* HfSnO4 (#115), at 10 GPa: PBEsol cell parameter a 3.515 Å, c 5.182 Å, density 9.367 g/cm^3, mean nearest-neighbor separation 2.024 Å, minimum first-shell distance around O 2.017 Å, longest O–neighbour distance in the first coordination sphere 2.032 Å